Formula & Space group & System & Functional & Electron effective mass [m_e] \\
\hline
layered hexagonal MgMoN$_2$ & - & under uniaxial strain of -0.5% in the [11-20] direction & HSE & 0.51 \\
RaAg$_2$SiS$_4$ & I222 & strained +1.2% in shear between [010] and [001] & GGA-PBEsol & 0.25 \\
Mg$_2$CdZnTe$_4$ & Cm & - & GGA-PBEsol & 0.13 \\
NaBa2O6At & Fm-3m & - & mBJ & 0.71 \\